Computed values

crystal	system	functional	remark	log10(k<sub>1</sub>/s⁻¹), forward step, T = 200 °C	log10(k<sub>1</sub>/s⁻¹), forward step, T = 300 °C	log10(k<sub>1</sub>/s⁻¹), forward step, T = 400 °C	base-10 logarithm of the per-site reverse rate constant in s⁻¹ at 300 °C and unit coverages
CH<sub>2</sub>C(CH<sub>2</sub>)CH<sub>2</sub>O* decomposition to tmm* and O* over Ru(10-11)	tmm: trimethylenemethane	harmonic transition-state theory on r2SCAN+rVV10//rev-vdW-DF2	the same calculation in rev-vdW-DF2 missed its lab check on barriers	6.3	7.6	8.5	-2.9